DFT results

crystal, symmetry, system, method, result
L12 VIr₃, -, "Mg at the vanadium position (Mg_V), 1/8 substitution", r2SCAN+rVV10, substitutional energy 0.93 eV
monoclinic Ta₂PtPd₄, C2/m, "(100) surface plane, 8.9 Å thick film", HSEsol+SOC, workfunction 4.67 eV
tetragonal MgZr₃N₄, I4/mmm, -, HISS, theoretical band gap 0.00 eV
rhombohedral CoOsF₆, R3̄, "(112̄0) surface plane, 10.4 Å thick film", DFT-HSE06, ionization potential 7.92 eV